First-principles data

When defect complex of C_O and F near the interface of amorphous HfO2 on amorphous InGaZnO4 (depth in a-InGaZnO4 = 0.9 Å, relative to interface 1) is calculated with DFT-HSE06 (remark: one site in one model; shallow levels aren't counted; includes a wider rearrangement of the stack), the stable charge state across the a-InGaZnO4 band gap is 5 e.

When a surface Zn atom (bonded to 4 O; 2.5 Å below the adsorbate-free surface's top heavy atom) beside the adsorbed product of the step O-In(acac)2* + H2O → O-In(OH)(acac)* + Hacac (earlier: In(acac)3 binds at O-H and loses acac as Hacac) on amorphous InGaZnO4 with a surface OH density of 6.9 nm⁻² (at a coverage of 0.86/nm²) is calculated with HSE06 ΔSCF on r2SCAN+rVV10 geometries (remark: its lab check passed, but had no case like this; one small patch, and a learned potential made the glass; the surface is metastable, as it has a lower form; the product may have lower forms), the Zn 2p3/2 BE shift from the substrate signal is 0.03 eV.

When PFO(a) → PF(a) + O(a) on the Rh(100) facet is calculated with optB88-vdW//rev-vdW-DF2 (remark: not checked against measurements), the ΔrE for separately adsorbed species is -0.28 eV.

When a shorted capacitor of polar (Pca21) Hf0.5Zr0.5O2 (001) between Si-ended CoSi2(001) electrodes (8 cation planes thick, ordered alloy, fluorite-type CoSi2 strained to fit the film, abrupt single-domain model, polarization counted from cubic fluorite, with 1/2 F added for each outermost cation at its top interface) is calculated with PBEsol with a finer k-mesh on r2SCAN+rVV10 geometries (remark: not checked against measurements; the electrode is strained by up to 5.1%; an electrode reconstructed), the energy difference between polarization states (up minus down) is 0.48 J m⁻².